La5NS4 [C2/m], Gd_La (site 2 of 3), 1 of 15 replaced by DFT (PBEsol) → ΔE_sub 0.01 eV
U2N2Te [I4/mmm], C substituting for N, 1 in 10 by DFT (PBEsol) → ΔE_sub 2.66 eV
stannite Cu2ZnGeSe4 [I-42m], Te substituting for Cu, 1 in 10 by PET-OMAD-S (machine-learned potential) → ΔE_sub 2.23 eV
low-temperature orthorhombic lanthanum cuprate, P_O (6-fold site), 1 of 16 replaced by DFT (PBEsol) → ΔE_sub 4.53 eV
AlB2-type YB2 [P6/mmm], Cl substituting for B, 1 in 16 by SCAN (remark: doubtful: it includes the strain energy of another functional's geometry) → ΔE_sub 0.63 eV
AuCuSn2 [P1], Ge substituting for Sn (site 3 of 6), 1 in 12 by DFT (r2SCAN) → ΔE_sub 0.49 eV
FeNiSe4 [C2/m], Mn_Ni, 1 of 6 replaced by DFT (r2SCAN) (remark: doubtful: it includes the strain energy of another functional's geometry) → ΔE_sub -0.93 eV
La5Rh2Ge [Fmmm], Sn substituting for Ge, 1 in 4 by hybrid DFT (HSE06) (remark: doubtful: it includes the strain energy of another functional's geometry) → ΔE_sub -0.12 eV
UCu2As2 [P-3m1], Au substituting for Cu, 1 in 12 by MS-B86bl (remark: doubtful: it includes the strain energy of another functional's geometry) → ΔE_sub 0.19 eV
TiW2 [Fd-3m], Hf_Ti, 1 of 8 replaced by DFT (r2SCAN) → ΔE_sub -0.59 eV
Bi4Si3O12 [I-43d], Re substituting for Bi, 1 in 8 by SevenNet-0 (machine-learned potential) → ΔE_sub 2.54 eV
chalcopyrite zinc silicon arsenide [I-42d], Sb_Zn, 1 of 16 replaced by DFT (r2SCAN) (remark: doubtful) → ΔE_sub 3.61 eV
MoN [P31c], Pt substituting for Mo (site 1 of 2), 1 in 24 by r2SCAN+SOC (remark: doubtful: it includes the strain energy of another functional's geometry) → ΔE_sub 4.14 eV
Nb2VMo [F-43m], Zr_V, 1 of 8 replaced by DFT (PBEsol) → ΔE_sub 0.45 eV
HfZr2SnSe8 [P-3m1], Pb substituting for Sn, 1 in 4 by rVV10 → ΔE_sub 0.96 eV
Zn2Sn2PAs3 [C2], Ge_P, 1 of 4 replaced by DFT-LDA → ΔE_sub 0.99 eV
Ti3InS6 [P-3m1], Cl_S (site 1 of 3), 1 of 24 replaced by SevenNet-0 (machine-learned potential) (remark: doubtful: it includes the strain energy of another functional's geometry) → ΔE_sub -0.50 eV
BaCuBi [P6_3/mmc], Ge_Bi, 1 of 8 replaced by r2SCAN+rVV10 → ΔE_sub 0.71 eV
L12 NbRu3, Ta_Nb, 1 of 8 replaced by hybrid DFT (HSE06) → ΔE_sub -0.24 eV
Ta4AlGe [I422], As_Ge, 1 of 4 replaced by DFT (r2SCAN) → ΔE_sub -0.08 eV
IGZO (InGaZnO4) [R3m], Zr_Zn, 1 of 7 replaced by DFT (r2SCAN) (remark: doubtful) → ΔE_sub -2.30 eV
WAl5 [P6_322], Re_W, 1 of 6 replaced by hybrid DFT (HSE06) → ΔE_sub -0.42 eV
CoPtNi2Al4 [P4mm], Mn_Co, 1 of 4 replaced by DFT (r2SCAN) (remark: doubtful: it includes the strain energy of another functional's geometry) → ΔE_sub 0.96 eV
Cd2Hg2S3Se [Pm], Cl_Se, 1 of 4 replaced by DFT (PBEsol) → ΔE_sub -0.21 eV